Task: estimate the DFT-r2SCAN result for Co₃Ni₂Si₅ [C2/m, #12].
Answer: average nearest-neighbor distance at the 12-coordinate Ni site 2.515 Å

Task: estimate the DFT-PBEsol result for Ni₃Ag₂In [C2, #5].
Answer: average nearest-neighbor distance at the 12-coordinate Ni site 2.699 Å

Task: estimate the DFT-r2SCAN result for Mo₅Ni₂ [C2/m, #12].
Answer: average nearest-neighbor distance at the 12-coordinate Ni site 2.672 Å

Q: What does DFT-r2SCAN give for Ni₂Cu₃Au₃ [P2/m, #10]?
A: The average nearest-neighbor distance at the 12-coordinate Ni site is 2.634 Å.

Task: estimate the DFT-PBEsol result for Au₃Ni₄In₂ [C2/m, #12].
Answer: average nearest-neighbor distance at the 12-coordinate Ni site 2.752 Å

Q: What does DFT-r2SCAN give for MnNi₂ [Cm, #8]?
A: The average nearest-neighbor distance at the 12-coordinate Ni site is 2.524 Å.

Q: What does DFT-PBEsol give for Fe₂Au₆Ni [C2/m, #12]?
A: The average nearest-neighbor distance at the 12-coordinate Ni site is 2.726 Å.